Computed values

PET-OMAD-S (machine-learned potential) run on CsNa₂YCl₆ (R3) (remark: without LO-TO splitting) finished: highest zone-center phonon = 263 cm⁻¹
DFT (PBEsol) run on Cd₂PdPtH₈ (C2/m) (remark: without LO-TO splitting) finished: highest zone-center phonon = 2018 cm⁻¹
DFT (PBEsol) run on CsSrTlI6 (P312), on the lattice of CsSrInI6 (remark: without LO-TO splitting) finished: highest zone-center phonon = 135 cm⁻¹
DFT (PBEsol) run on Y2Ir2Cu (Immm) (remark: without LO-TO splitting) finished: highest zone-center phonon = 221 cm⁻¹